r2SCAN gives Ti4SiAs3 [P-6m2] an incompressibility of 126 GPa.
r²SCAN+rVV10 predicts that NaLiSn2Br3Cl3 [R3] has an incompressibility of 14 GPa.
r2SCAN gives Hf3Ti [P-6m2] an incompressibility of 105 GPa.
r2SCAN predicts that CaFeN [P4/mmm] has an incompressibility of 95 GPa.
r2SCAN predicts that ScC [I-42d] has an incompressibility of 130 GPa.
r2SCAN gives NiAs-type nickel antimonide an incompressibility of 125 GPa.
r2SCAN predicts that BaLa2Th(BO3)4 [P-1] has an incompressibility of 94 GPa.
r2SCAN predicts that Sc4HfTiN6 [C2/m] has an incompressibility of 235 GPa.